DFT results

rev-vdW-DF2 gives a 3-atom platinum nucleus on the clean InP(110) surface (best structure found, including reacted configurations) (remark: the same calculation in r2SCAN+rVV10 missed its lab check; may include a change of the surface itself; an atom lies within the surface; it reacts with the surface, and a lower structure may well be missing; the program warned about an electronic state) a binding energy per atom against free atoms (positive if bound) of 6.16 eV.